Calculated properties

NbFeSb (space group F-43m)
functional: DFT-PBEsol
volume: 17 Å³/atom

O4 Se2 Ti3 (space group C2), (001) biaxial strain, ε = -3%
functional: PET-OMat-S (machine-learned potential)
volume: 25 Å³/atom